Calculations on Ag2PbGeO4 (P-3m1) with r2SCAN meta-GGA yield a volume per atom of 15.2 A^3/atom.